DFT results

* V_O with 2 N substituting for 2 adjacent O, near the amorphous HfO2/amorphous In2O3 interface, within non-crystalline HfO2, 2.0 Å from interface no. 1: DFT-HSE06 (remark: one site in one model; one charge is only metastable; this method missed its lab check) transition level above valence band of amorphous In2O3 (+2/+1) 2.32 eV, transition level above valence band of amorphous In2O3 (+2/0) 2.25 eV, transition level above valence band of amorphous In2O3 (+1/0) 2.18 eV